DFT results

Calculations on KSrI₃ (space group #63) (external pressure of 4 GPa) with PBEsol yield a frequency of the lowest Γ-point optical mode (negative values denote imaginary frequencies) of 20.35 cm⁻¹, an ε_∞ (isotropic average) of 4.020 and a static refractive index n(0) averaged over directions of 2.005. With PET-OMAD-S+D3(BJ) (machine-learned potential), we obtain for Sr2GeSiN4 (space group I-4) a frequency of the lowest Γ-point optical mode (negative values denote imaginary frequencies) of 129.8 cm⁻¹.